Computed values

| compound | system | theory | remark | result |
|---|---|---|---|---|
| dried a-SiO<sub>2</sub> slab with a free OH coverage of 1.4 nm⁻² and strained Si exposed at the surface | surface Si atom (bonded to 3 O, and to O of the adsorbate; 1.5 Å below the adsorbate-free surface's top heavy atom) beside reacted tBuCOOH (split into C5H9O2 (on Si) and H (on O)), surface coverage 0.69 nm⁻² | HSE06 ΔSCF on r2SCAN+rVV10 geometries | its lab check passed, but had no case like this; one small patch, and a learned potential made the glass; the surface is metastable, as it has a lower form; other products may be lower | core-level Si 2p3/2 binding energy (from the vacuum level of the adsorbate-free surface, calibrated to one measured line) 109.17 eV; core-level Si 2p3/2 binding-energy shift (relative to the substrate's own line) 0.32 eV |
| Si(100)(2×1) with 0.5 ML OH and 0.5 ML H paired on each dimer, with OH confined to one side of the row | surface Si atom (bonded to H and 2 Si, and to C of the adsorbate; 1.4 Å below the adsorbate-free surface's top heavy atom) beside reacted hexafluoroacetylacetone (enol) (inserted into a surface Si-Si bond), surface coverage 0.85 nm⁻² | r2SCAN ΔSCF on r2SCAN+rVV10 geometries | its lab check passed, but had no case like this; other products may be lower | core-level Si 2p3/2 binding energy (from the vacuum level of the adsorbate-free surface, calibrated to one measured line) 104.28 eV; core-level Si 2p3/2 binding-energy shift (relative to the substrate's own line) 0.71 eV; initial-state part of the Si 2p3/2 shift (relative to the substrate's own line) 0.27 eV; final-state (screening) part of the Si 2p3/2 shift (relative to the substrate's own line) 0.44 eV |